Calculated properties

| Formula | Space group | Functional | Mean imaginary dielectric constant ε₂ due to interband transitions at wavelengths of 800 to 2500 nm |
|---|---|---|---|
| ZrPS | No. 71 | r²SCAN | 7.1 |
| Y2ScGa | P4/mmm | r²SCAN | 30 |
| Ac5TlAl5 | No. 187 | r²SCAN | 45 |
| TaGa | No. 63 | r²SCAN | 37 |
| YCuSi3 | P2/m | r²SCAN | 37 |
| ScPt2Si | Cmcm | r²SCAN | 12 |
| Ru5Al4Sn | No. 123 | r²SCAN | 5.0 |
| Au4Zn3 | R-3m | r²SCAN | 45 |
| LuFe4Al8 | No. 139 | r²SCAN | 33 |
| Sc2Zn16Si | No. 160 | r²SCAN | 47 |
| Y2PdSi | No. 38 | r²SCAN | 31 |
| V5GaB2 | No. 140 | r²SCAN | 41 |